Simulation summary

LaAu$_3$Ge$_2$ (C2/m) by r²SCAN → Fermi-level density of states 0.28 per eV per atom
Ba2Pt2Zn (Fdd2) by r²SCAN → Fermi-level density of states 0.42 per eV per atom
Ca$_5$Zn$_6$ (Cmmm) by r²SCAN → Fermi-level density of states 0.78 per eV per atom
U$_3$Ni$_4$P$_4$ (Immm) by r²SCAN → Fermi-level density of states 0.90 per eV per atom
Sc6Pd5Ge (Immm) by r²SCAN → Fermi-level density of states 0.60 per eV per atom
Sr4InSi3 (Pmm2) by r²SCAN → Fermi-level density of states 0.22 per eV per atom
La$_2$Ta$_3$Si$_4$ (P2$_1$/c) by r²SCAN → Fermi-level density of states 0.50 per eV per atom
WRh$_3$ (P6$_3$/mmc) by r²SCAN → Fermi-level density of states 0.77 per eV per atom